DFT results

Within r²SCAN, MoTa2Si6 in I4/mmm, tetragonal is found to have a theoretical bandgap of 0.00 eV.